According to PET-OMAD-S (machine-learned potential), Ti4ZnRh [P4/nmm, tetragonal] (-0.75% axial strain in the [110] direction) has an E_strain of 0.317 meV atom⁻¹ and a σ (uniaxial, tension positive) of -0.879 GPa.